Simulation summary

1. alpha-sodium iridate: hybrid DFT (HSE06) (remark: the highest polar mode's) TO phonon at Γ 582 cm⁻¹